1. Ta<sub>2</sub>SSe<sub>3</sub> (space group No. 156), I<sub>Se</sub> (site 3 of 3), 1 out of 12: BLYP (remark: doubtful: the cells may differ in a second way, such as a distortion that only some of them made, so their differences needn't come from the stated change) density of states within about 0.4 eV of the Fermi energy 0.523 states/eV per atom
2. W6Mo (space group C2/m): GGA-PBEsol smallest interatomic separation 2.723 Å
3. PdNiGe<sub>2</sub> (space group No. 31): GGA-PBEsol E<sub>form</sub> -0.34 eV atom⁻¹
4. SnPbSi2Ge4 (space group I-4): r²SCAN mean atomic volume 25.2 Å³/atom
5. A15 Cr<sub>3</sub>Ge, V<sub>Ge</sub><sup>×</sup>, 32-atom host supercell: GGA-PBEsol mean outward relaxation of the nearest neighbours around the defect -0.087 Å, maximum atomic displacement in the host lattice 0.087 Å
6. NaCdSb (space group No. 62), (010) face, film thickness 9.4 Å: r²SCAN ionization potential (IP) 3.94 eV
7. Ti<sub>3</sub>VO<sub>8</sub> (space group No. 8): LDA total magnetic moment per atom 0.08 μB/atom
8. Mg4CdSe5 (space group Cm), neutral Se vacancy (site 1 of 5), 30-atom cell: PBE+D3(BJ) theoretical maximum gap around the Fermi energy 1.706 eV, theoretical energy of the lowest unoccupied state relative to the highest occupied state 1.706 eV